DFT results

- orthorhombic Ir5In3 (space group Cmmm), neutral V_In defect (next to 4 In and 8 Ir), 32-atom cell: r2SCAN density of states within about 0.4 eV of the Fermi level 0.893 states/eV per atom
- ThOsSi3 (space group I4mm), (100) surface, 10.5 Å film: PBEsol density of states within about 0.2 eV of the Fermi level 0.421 states/eV per atom
- SrReO3 (space group C2/m): MACE-MPA-0 (machine-learned potential) bulk modulus 77 GPa
- Ca2IrPdZn (space group Imm2), (100) surface, 8.3 Å film: PET-MAD-S 1.6 (machine-learned potential) surface energy 1.24 J/m2